We ran r²SCAN on a Dy2O2CN2(10-10) slab (P-3m1) (a half-occupied layer of CN2 termination above DyO, from the bulk band edges) (remark: 4f levels left out) and found that its ionization potential is 6.00 eV.
We ran r²SCAN on a random solid solution of MgSiP0.733As1.267 (I-42d) and found that its atomic volume is 22.4 A^3/atom.
When a Ti–N defect pair (Ti(Zr)–N(O)) in monoclinic ZrO2 is calculated with PBE0 (remark: N_O–Ti_Zr(+5) may not be converged), the complex binding energy (energy released on pairing) for (N(O)-Ti(Zr))••••• formed from N(O)••••• + Ti(Zr)× is 0.93 eV.
When a ZnCu2SiTe3S(010) slab (Cm) (Te termination above Cu) is calculated with r²SCAN, the isotropic part of the surface stress tensor (positive for tension) is 0.3 N/m.